Simulation summary

At the LDA level, BaSrHf2O6 (space group P4/mmm, #123) shows a calculated band gap Eg of 3.47 eV.